Calculated properties

| Crystal | Symmetry | Case | Functional | Remark | Result |
|---|---|---|---|---|---|
| FeScF6 | #148 | - | MACE-MPA-0 (machine-learned potential) | - | C44 43.28 GPa; polycrystalline Poisson's ratio ν (Hill average) 0.124; longitudinal wave velocity of the polycrystalline aggregate 5.257 km/s; polycrystalline transverse sound velocity 3.445 km/s; Debye temperature from elastic wave velocities 452.6 K |
| Hg3S2Se | Pmn21 | - | LDA | - | average volume per atom 25.8 Å³/atom |
| Fr2TlGaCl6 | Fm-3m | on the lattice of Fr2TlInCl6 | HSE06 | - | lowest optical-branch frequency at the BZ center (negative for an imaginary mode) 17.38 cm⁻¹ |
| Y4LiZn | #123 | - | MACE-MPA-0 (machine-learned potential) | - | isotropic shear modulus μ (Hill approximation) 21.80 GPa; modulus of elasticity (Hill average) 54.23 GPa; C11 69.87 GPa; C12 22.18 GPa; C13 25.13 GPa; C33 41.41 GPa |
| TiV2MoO6 | #146 | +2.4% biaxial strain parallel to (11-20), zero out-of-plane strain | PBEsol | doubtful: two programs disagree under PBEsol | E_strain 18.04 meV per atom |
| C3IN | P21/m | at 6 GPa | r²SCAN+D3(BJ) | - | average volume per atom 15.9 Å³/atom |
| PdRh2Pt | #119 | - | PBEsol | - | enthalpy of formation 0.02 eV/atom |
| Cd4SeTe3 | Pm | -1% biaxial strain in the (001) plane | HSE06 | - | calculated minimum direct band gap 1.300 eV; E_strain 1.353 meV per atom; mean in-plane stress (negative in compression) -0.644 GPa |